Calculated properties

zinc-blende CdTe, V_Cd–V_Te, charge 0, atom: Cd with 3 Te at 2.76 to 2.78 Å, 3.5 Å from the defect by r2SCAN ΔSCF (remark: such values missed their lab check, which had only other elements) → binding-energy shift of the Cd 3d photoemission peak from its position in the defect-free material 0.53 eV, initial-state component of the cadmium 3d XPS chemical shift, referenced to the defect-free host 0.45 eV, core-hole screening component of the cadmium 3d XPS chemical shift vs. the defect-free crystal 0.08 eV